Computed values

| crystal | system | functional | remark | core-level C 1s binding energy (from the vacuum level of the adsorbate-free surface, calibrated to one measured line) [eV] |
|---|---|---|---|---|
| amorphous SiO2 with a surface Si-CH3 density of 4.1 nm⁻² | surface C atom (bonded to 3 H, and to O of the adsorbate; 0.1 Å below the adsorbate-free surface's top heavy atom) beside reacted H2O2 (split into OH (on Si) and CH4O (with CH3 from the slab, with no bond to the surface)), 0.69 nm⁻² coverage | r2SCAN ΔSCF on r2SCAN+rVV10 geometries | its lab check passed, but had no case like this; one small patch, and a learned potential made the glass; other products may be lower | 291.52 |